Computed values

Within r²SCAN+rVV10, ε-GaSe(0001)/trigonal MgBr<sub>2</sub>(0001) is found to have a work of separation of 0.220 J/m^2, a minimum interfacial distance of 3.94 Å and an interface dipole (ID) of 0.113 eV.
Within r²SCAN+rVV10, fcc Pd(111)/hexagonal Al<sub>5</sub>C<sub>3</sub>N(0001), coincidence cell 2 is found to have a minimum interfacial distance of 2.36 Å and an interface dipole (ID) of 1.57 eV.
Within r²SCAN+rVV10, cubic SrCl<sub>2</sub>(111)/L-Mg<sub>2</sub>NF(100) is found to have a work of separation of 0.282 J/m^2, a minimum interfacial distance of 2.65 Å and an interface dipole (ID) of 0.441 eV.
cubic CuCl(110)/tetragonal CuGaSe<sub>2</sub>(110) was studied in r²SCAN+rVV10, where its work of separation equals 0.688 J/m^2, its minimum interfacial distance equals 2.31 Å and its interface dipole (ID) equals -0.0841 eV.
Within r²SCAN+rVV10, rhombohedral CuGaO<sub>2</sub>(01-12)/orthorhombic Sr<sub>2</sub>In<sub>2</sub>O<sub>5</sub>(100) is found to have a minimum interfacial distance of 1.86 Å.
Within r²SCAN+rVV10 with HSE06 band edges, InSe(0001) (P6<sub>3</sub>/mmc) contacted by rhombohedral SrSn<sub>2</sub>As<sub>2</sub>(0001) (remark: this method failed a lab check: a barrier's change between two metals on one substrate) is found to have an n-type Schottky barrier height of -0.437 eV and a p-type Schottky barrier height of 1.56 eV.
Cu3SiTe4 (I-42m) was studied in DFT (r2SCAN), where its r2SCAN-calculated adhesion work of the interface with (0001) sapphire equals 0.55 J/m^2 and its W<sub>ad</sub>/W<sub>coh</sub> on α-Al2O3(0001) (r2SCAN) equals 0.57.
Within DFT (r2SCAN), Hf<sub>3</sub>SnO<sub>8</sub> (P1) is found to have a G-modulus of 91 GPa and a tensile modulus of 239 GPa.
the In<sub>0.6875</sub>Ga<sub>0.3125</sub>As/In<sub>0.875</sub>Al<sub>0.125</sub>As<sub>0.25</sub>P<sub>0.75</sub> heterojunction, strained to In<sub>0.5</sub>Al<sub>0.5</sub>As (001) was studied in HSE06 + SOC, where its ΔE<sub>c</sub> (second layer relative to the first layer) equals 0.463 eV, its ΔE<sub>v</sub> (first layer relative to the second layer) equals 0.418 eV, its calculated band gap of the first layer equals 0.479 eV and its calculated band gap of the second layer equals 1.36 eV.
Within r²SCAN+rVV10, the (10-10) surface plane of Zr<sub>5</sub>CuBi<sub>3</sub> (P6<sub>3</sub>/mcm) is found to have an E<sub>surf</sub> of 1.27 J/m^2.
α-W(100)/L12 Ni<sub>3</sub>Si(100) was studied in r²SCAN+rVV10, where its work of separation equals 5.80 J/m^2, its minimum interfacial distance equals 2.36 Å and its contact potential difference equals -0.495 eV.
Within r²SCAN+rVV10, the Cu(001)/Ta-terminated ε-TaN-structured TaN(0001) interface is found to have a work of separation of 4.63 J/m^2, a W<sub>adh</sub> (upper limit 2 × metal surface energy) of 4.04 J/m^2, a contact angle (CA) of 0 degrees and an equilibrium interfacial distance d<sub>0</sub> of 1.99 Å.
Within r²SCAN+rVV10, hexagonal NbSe<sub>2</sub>(0001)/tetragonal Ta<sub>2</sub>Se(001) is found to have a work of separation of 0.556 J/m^2, a minimum interfacial distance of 3.27 Å and a contact potential difference of 2.03 eV.
Within r²SCAN+rVV10 with HSE06 band edges, rhombohedral MgCN<sub>2</sub>(11-20) contacted by hexagonal Pt<sub>2</sub>B(0001) (remark: this method failed a lab check: a barrier's change between two metals on one substrate) is found to have an n-type Schottky barrier height of 2.62 eV and a p-type Schottky barrier height of 2.40 eV.
Within r²SCAN+rVV10 with HSE06 band edges, cubic CaO(100)/SiO<sub>2</sub>(001) (P4<sub>1</sub>2<sub>1</sub>2) is found to have a ΔE<sub>v</sub> (film relative to the substrate) of 1.37 eV and a ΔE<sub>c</sub> (film relative to the substrate) of -0.877 eV.
single-layer MoTe<sub>2</sub>/W(110) was studied in r²SCAN+rVV10 with HSE06 band edges (remark: this method failed a lab check: a barrier's change between two contacts, against spectra), where its n-type Schottky barrier height equals 0.666 eV and its p-type Schottky barrier height equals 0.710 eV.